DFT results

formula	case	functional	remark	result
β-Ga₂O₃:Zr (C2/m, [Zr] = 9.5×10²⁰ cm⁻³, on 2.5% of Ga sites)	neutral dopant in a periodic supercell, site coordinated by 6 O, undoped r2SCAN lattice parameters, without SOC	r²SCAN	not checked against measurements	Fermi level above the conduction band edge 1.013 eV
arsenic-doped 3C-SiC (F-43m) with [As_C] = 4.5×10²⁰ cm⁻³ (0.926% of that sublattice)	periodic dopants in the neutral charge state, lattice vectors of the r2SCAN-relaxed undoped host, spin-orbit effects omitted	r²SCAN	not checked against measurements	Fermi level above the conduction band edge (undoped host with as many electrons in rigid bands) 0.305 eV; density of states at the Fermi level (undoped host with as many electrons in rigid bands) 2.3e+21 per eV per cm³
monoclinic β polymorph of Ga₂O₃ (C2/m) with O-site F doping (site fraction 5.56%, dopant density 3.2×10²¹/cm³)	neutral dopants periodically arranged on C_s sites adjoining 3 Ga (including 1 tetrahedral), undoped lattice constants from r2SCAN, SOC omitted	LAK on r2SCAN geometries	not checked against measurements; another form is close in energy, and other methods may prefer it	Fermi level above the conduction band edge (undoped host with as many electrons in jellium) 1.889 eV
Si (Fd-3m) with As on 1.85% of the Si sites (9.2×10²⁰ cm⁻³)	periodic array of neutral dopants, at the undoped r2SCAN lattice, no spin-orbit coupling	TASK on r2SCAN geometries	not checked against measurements	Fermi level above the conduction band edge (undoped host with as many electrons in jellium) 0.270 eV
ZnO (P63mc) with Si on 6.25% of the Zn sites (2.6×10²¹ cm⁻³)	periodic array of neutral dopants, at the undoped r2SCAN lattice, no spin-orbit coupling	HSE06 on r2SCAN geometries	not checked against measurements	Fermi level above the conduction band edge (undoped host with as many electrons in rigid bands) 2.430 eV; density of states at the Fermi level (undoped host with as many electrons in rigid bands) 4.8e+21 per eV per cm³
InGaZnO4 (R3m) with Ce on 11.1% of the Ga sites (1.4×10²¹ cm⁻³)	crystal with Ga and Zn in separate layers, periodic array of neutral dopants, at the undoped r2SCAN lattice, no spin-orbit coupling	r²SCAN	not checked against measurements; the band is ill-defined, so it's taken as rigid; dopant states pin the Fermi level, so the carrier count is an estimate	Fermi level above the conduction band edge 0.659 eV
Si (Fd-3m) with As on 3.12% of the Si sites (1.5×10²¹ cm⁻³)	periodic array of neutral dopants, at the undoped r2SCAN lattice, no spin-orbit coupling	HSE06 on r2SCAN geometries	not checked against measurements	Fermi level above the conduction band edge (undoped host with as many electrons in jellium) 0.363 eV
InGaZnO4 (R3m) with Hf on 11.1% of the In sites (1.4×10²¹ cm⁻³)	crystal with Ga and Zn in separate layers, periodic array of neutral dopants, at the undoped r2SCAN lattice, site symmetry m, no spin-orbit coupling	LAK on r2SCAN geometries	not checked against measurements; another form is close in energy, and other methods may prefer it	Fermi level above the conduction band edge (undoped host with as many electrons in rigid bands) 1.309 eV; density of states at the Fermi level (undoped host with as many electrons in rigid bands) 2.1e+21 per eV per cm³
InGaZnO4 (R3m) with Si on 25% of the Zn sites (3.1×10²¹ cm⁻³)	crystal with Ga and Zn in separate layers, periodic array of neutral dopants, at the undoped r2SCAN lattice, no spin-orbit coupling	r²SCAN	not checked against measurements; the Fermi level is uncertain	Fermi level above the conduction band edge 2.554 eV
3C-SiC (F-43m) with Te on 6.25% of the Si sites (3.0×10²¹ cm⁻³)	periodic array of neutral dopants, at the undoped r2SCAN lattice, no spin-orbit coupling	LAK on r2SCAN geometries	not checked against measurements	Fermi level above the conduction band edge (undoped host with as many electrons in rigid bands) 1.380 eV; density of states at the Fermi level (undoped host with as many electrons in rigid bands) 8.2e+21 per eV per cm³
InP (F-43m) with a substitutional selenium concentration of 1.2×10²¹ cm⁻³ (6.25% of the phosphorus sublattice)	ordered doping with neutral centers, lattice parameters constrained to undoped r2SCAN+rVV10 values, excluding spin-orbit coupling	LAK on r2SCAN geometries	not checked against measurements	Fermi level above the conduction band edge (undoped host with as many electrons in rigid bands) 0.910 eV; density of states at the Fermi level (undoped host with as many electrons in rigid bands) 8.1e+21 per eV per cm³
antimony-doped 3C-SiC (F-43m) with [Sb_Si] = 4.5×10²⁰ cm⁻³ (0.926% of that sublattice)	periodic dopants in the neutral charge state, lattice vectors of the r2SCAN-relaxed undoped host, spin-orbit effects omitted	LAK on r2SCAN geometries	not checked against measurements	Fermi level above the conduction band edge 0.293 eV